Simulation summary

Bi₃NSr₅ in I4/mcm, tetragonal by r2SCAN+rVV10 -> mean Bader basin volume (Sr) 22.1 Å³, mean Bader basin volume (Bi) 55.6 Å³, mean Bader basin volume (N) 23.6 Å³
Co₃Na₂O₆ in C2/m, monoclinic by r2SCAN+U -> electron density of states mass 25 m_e, effective density of conduction states at 300 K 3.1e+21 per cm³, distance to the next conduction band of its spin 0.18 eV, hole mass 9.5 m_e, hole density of states mass 18 m_e, effective density of valence states at 300 K 2e+21 per cm³
Br₁₄Fe₃K₆ in P1, triclinic by r2SCAN+U+rVV10 -> mean Bader charge (K) 0.85 e, mean Bader charge (Fe) 1.37 e, mean Bader charge (Br) -0.66 e
orthorhombic perovskite calcium ruthenium trioxide by r²SCAN -> log moment slope with log volume 0.04, hydrostatic bulk modulus 193 GPa
AgBa₃Pd in Cmcm, orthorhombic by r²SCAN -> interband ε2 (0.5 eV) 46, interband ε2 (0.75 eV) 29, interband ε2 (1 eV) 23, interband ε2 (1.25 eV) 19, interband ε2 (1.5 eV) 14, interband ε2 (2 eV) 8.4
Ag₃GaZn in C2/m, monoclinic by r²SCAN -> absorption of a small sphere in water (400 to 700 nm) 15 μm²/μm³, absorption of a small sphere in water (700 to 1350 nm) 3.8 μm²/μm³
GeIrZr₂ in P2₁/m, monoclinic, 193Ir Mössbauer effect by r²SCAN -> isomer shift against Ir metal (Ir) 2.11 mm/s
AlIn₂MnS₆ in C2/c, monoclinic by HSE -> theoretical least direct gap 1.35 eV